Computed values

NiSnSi₂O₆ (#15) / r2SCAN+U / computed band gap 2.77 eV
Ta₃Be₂B₄ (#12) / r2SCAN meta-GGA / net magnetic moment μ 0.00 μB per atom
TlZnO(AsO4) (Pnnm) / r2SCAN meta-GGA / mass per unit volume 5.88 g/cm3 / energy relative to competing phases 59 meV per atom / atomisation energy per atom 3.79 eV atom⁻¹
TcPt₄ (#87) / r2SCAN meta-GGA / incompressibility 272 GPa